{"formula": "Nb4HfC5", "sg": "R-3m, no. 166", "xc": "r2SCAN+rVV10", "DOS near EF (about ±0.2 eV) [states/eV per atom]": 0.238}